Zn3SSeTe [P3m1], -1.5% biaxial strain in the (11-20) plane; PBE; strain component in the direction normal to (11-20) 1.258 %
eskolaite (Cr2O3), +0.5% equibiaxial strain in (11-20); PBEsol; strain component in the direction normal to (11-20) -0.533 %
trigonal ordered Ga0.5Al0.5Sb [P3m1], +1% equibiaxial strain in (11-20); PBEsol; strain component in the direction normal to (11-20) -0.590 %
epsilon-In2S3, +1.5% equibiaxial strain in (11-20); PBEsol; strain component in the direction normal to (11-20) -1.494 %
rhombohedral ordered In0.5Al0.5P0.25As0.75 [R3m], -2.4% equibiaxial strain in (11-20); r²SCAN; strain component in the direction normal to (11-20) 2.623 %
lonsdaleite-type Sn, -3% equibiaxial strain in (11-20); PBEsol; strain component in the direction normal to (11-20) 2.370 %
trigonal Ti2Co2NiSi4 [P3m1], +1.5% equibiaxial strain in (11-20); PBEsol; strain component in the direction normal to (11-20) -1.478 %
rhombohedral HfWC2 [R-3m], +1.2% equibiaxial strain in (11-20); r²SCAN; strain component in the direction normal to (11-20) -0.685 %
hexagonal LaB2 [P6/mmm], +3% equibiaxial strain in (11-20); PBEsol; strain component in the direction normal to (11-20) -2.990 %
trigonal ordered Mg0.375Zn0.625O [P3m1], -1% equibiaxial strain in (11-20); PBEsol; strain component in the direction normal to (11-20) 1.108 %
CdZn5S5Se [P3m1], +2% biaxial strain in the (11-20) plane; PBE; strain component in the direction normal to (11-20) -1.530 %
trigonal IrTe2, +1.5% equibiaxial strain in (11-20); r2SCAN+D3(BJ); strain component in the direction normal to (11-20) -1.194 %
trigonal AuNiPdSn [P3m1], +2.4% equibiaxial strain in (11-20); PBEsol; strain component in the direction normal to (11-20) -4.274 %
hexagonal Zn2Sc2O5 [P63/mmc], -0.75% equibiaxial strain in (11-20); PBE; strain component in the direction normal to (11-20) 0.728 %
6H-SiC [P63mc], -2.4% equibiaxial strain in (11-20); PBEsol; strain component in the direction normal to (11-20) 1.009 %
rhombohedral LaAlO3, +1% equibiaxial strain in (11-20); PBEsol; strain component in the direction normal to (11-20) -0.775 %
hexagonal W3Mn3Pt2 [P-6m2], +3% equibiaxial strain in (11-20); PBEsol; strain component in the direction normal to (11-20) -2.313 %
Nb2AlC MAX phase, -1% equibiaxial strain in (11-20); PBEsol; strain component in the direction normal to (11-20) 0.729 %
shandite Ni3Sn2S2, +1% equibiaxial strain in (11-20); PBEsol; strain component in the direction normal to (11-20) -0.929 %
LiNiO6Cl [P312], +1% biaxial strain in the (11-20) plane; PBE; strain component in the direction normal to (11-20) -0.373 %
hexagonal MnNiP [P-62m], +0.8% equibiaxial strain in (11-20); PBEsol; strain component in the direction normal to (11-20) -0.715 %
trigonal FePO4, -1.5% equibiaxial strain in (11-20); PBEsol (remark: not the ground state); strain component in the direction normal to (11-20) 0.801 %
trigonal CoCuIn3 [P3m1], +2% equibiaxial strain in (11-20); PBE; strain component in the direction normal to (11-20) -1.747 %
hexagonal SiO2 [P6322], -0.75% equibiaxial strain in (11-20); PBE; strain component in the direction normal to (11-20) 0.166 %
trigonal ordered In0.5Ga0.5N [P3m1], +3% equibiaxial strain in (11-20); PBEsol; strain component in the direction normal to (11-20) -2.054 %
InGaAs2 [P3m1], +3% biaxial strain in the (11-20) plane; PBE; strain component in the direction normal to (11-20) -1.670 %
Sc2TaNbN4 [P3m1], +2.4% biaxial strain in the (11-20) plane; PBE; strain component in the direction normal to (11-20) -1.289 %
trigonal TiNbVN3 [P3m1], -1.6% equibiaxial strain in (11-20); PBE; strain component in the direction normal to (11-20) 0.929 %
trigonal ZrNb2MoN4 [P-3m1], +2% equibiaxial strain in (11-20); PBEsol; strain component in the direction normal to (11-20) -1.393 %
trigonal BaSr2Ti2SnO9 [P3m1], +2% equibiaxial strain in (11-20); PBE; strain component in the direction normal to (11-20) -1.102 %
rhombohedral GaFeO3 [R32], -1.2% equibiaxial strain in (11-20); PBE (remark: not the ground state); strain component in the direction normal to (11-20) 1.061 %
trigonal ordered TaW1.5Mo0.5N3 [P3m1], +2% equibiaxial strain in (11-20); PBE; strain component in the direction normal to (11-20) -2.548 %